An O atom (bonded to 2 In and 2 Ga; 2.82 Å from the defect) at interstitial H (charge -1; as a hydroxyl; nearest metals Ga at 2.3 Å, In at 2.5 Å, In at 2.7 Å, In at 2.9 Å and Zn at 3.2 Å) in amorphous mixed oxide of indium, gallium and zinc in the atomic proportions 2:2:1 was studied in r2SCAN meta-GGA (remark: not checked against measurements; a learned potential made the glass; metals trap two of the electrons, and in HSE06 such forms are almost never as stable as charge +1; without the cell's charged background, about 0.2 eV higher per unit of positive charge; with the core hole its sign may differ), where its initial-state O 1s binding-energy shift (relative to its element's mean in the defect-free film) equals 0.19 eV and its initial-state O 1s binding-energy shift (relative to the same atom without the defect) equals 0.06 eV. An H atom (of a hydroxyl; nearest O at 0.972 and 2.04 Å; its O has Ga at 1.88 Å (which has 5 O), In at 2.42 Å (5 O)) at interstitial H (charge -1; as a hydroxyl; nearest metals Ga at 2.4 Å, In at 2.8 Å, In at 2.9 Å, In at 3.1 Å and Ga at 3.1 Å) in amorphous mixed oxide of indium, gallium and zinc in the atomic proportions 3:2:1 was studied in r2SCAN meta-GGA (remark: such values missed their lab check, which had only other elements; a learned potential made the glass; metals trap two of the electrons, and in HSE06 such forms are almost never as stable as charge +1; includes a lasting rearrangement of the glass), where its quadrupole coupling C_Q of ²H equals 0.277 MHz and its field-gradient asymmetry η equals 0.04. Within CCSD(T)//ωB97X-D3(BJ), the homogeneous gas-phase protolytic reaction between InCl₃ and HI producing InCl₂I and HCl is found to have a reaction enthalpy at 298 K of -33.1 kJ/mol. the coincidence interface of Cu(111) with Ta-terminated trigonal Ta2N(0001) (matched at 13:9 surface cells, rotated by 13.9°, Ta2N strained by -1.2% and -1.2%) was studied in r2SCAN meta-GGA (remark: this method missed its lab check; an idealized interface), where its work of adhesion equals 3.96 J/m². the reaction IrH(CO)4(g) + 9/2 H2O2(g) → Ir(s) + 4 CO2(g) + 5 H2O(g) was studied in CCSD(T) with measured sublimation enthalpies, where its reaction enthalpy at 298 K equals -16.18 eV. one Ni atom adsorbed on bare β-Mo₂N-type tetragonal W₂N(001) was studied in r2SCAN+rVV10 (remark: this method missed its lab check on barriers; the adatom is metastable, as it's lower once it enters or rearranges the surface; the slab's magnetism may be an artefact; the surface is metastable, as it has a lower form), where its hopping diffusion barrier in the easiest direction equals 1.131 eV and its hopping diffusion barrier in the second easiest direction equals 1.131 eV. Within r2SCAN+rVV10, SiPh(OMe)3 adsorbed on Si(100)-(2×1), with one Cl on each dimer atom (0.42 intact molecules per nm²) is found to have a net Bader charge on the adsorbate of 0.02 e and a vacuum level shift on adsorption of -0.22 eV. The reaction O-H* + O-Zr(C5H5)(NMe2)2* → (O)2Zr(C5H5)(NMe2)* + HNMe2 (later ligand exchange; following O-H* + ZrCp(NMe2)3 → O-Zr(C5H5)(NMe2)2* + HNMe2; the grafted Zr is bonded to two O of the surface) on amorphous InGaZnO₄ with 6.9 OH groups per square nanometer (cell cross-section 1.16 nm² parallel to the surface) was studied in RPBE//r2SCAN+rVV10 (remark: not checked against measurements; one patch of a glass that a learned potential made), where its reaction energy (to the separated products, at the best site found) equals 0.16 eV. Within HSE06 (partly with r2SCAN force constants) + T-matrix and Boltzmann transport, interstitial H in zinc-blende AlAs (space group F-43m) (charge -1, no free-carrier scattering, 1e20 defects/cm³) (remark: the same calculation in r2SCAN missed its lab check on dopants that give free carriers; the defect's scattering is probably a little low) is found to have a mean phonon-defect scattering rate (0.5 THz) of 0.014 ns⁻¹, a mean phonon-defect scattering rate (1 THz) of 0.28 ns⁻¹, a mean phonon-defect scattering rate (1.5 THz) of 2.6 ns⁻¹, a mean phonon-defect scattering rate (2 THz) of 71 ns⁻¹, a mean phonon-defect scattering rate (3 THz) of 69 ns⁻¹ and a mean phonon-defect scattering rate (4 THz) of 48 ns⁻¹. fluorite AuAl2(110) roughened by a half-monolayer strip of its own atoms between two straight steps (steps about 12.0 Å apart, 102 Å² surface cell) was studied in r2SCAN meta-GGA (remark: not checked against measurements; the bare face reconstructs in this cell), where its fraction of reflected electrons that keep their in-plane wavevector equals 0.42 and its fraction of electrons reflected into another band equals 0.34. the gas-phase reaction HfCpCl3 + cyclo[OSiH2OSiH2OSiH2] → Hf(OSiH2OSiH2OSiH2Cl)CpCl2 (second reactant: a molecular model of a siloxane ring of three Si; surface modeled: silica) was studied in PW6B95-D3(BJ)//ωB97X-D3(BJ) (remark: not checked against measurements), where its activation enthalpy at 298 K (from separated reactants, singlet path) equals 43.3 kJ/mol. Within r2SCAN meta-GGA, Fe on Ni's site in B2 NiAl (space group Pm-3m) (remark: not checked against measurements) is found to have a relaxation volume of 0.8 Å³, a local moment on the solute of 1.5 μB, a change in the total moment from the defect of 2.0 μB, a slope of the formation energy with tensile biaxial strain in the (001) plane of -6 meV/% and a slope of the formation energy with tensile strain under uniaxial stress along [100] of -2 meV/%.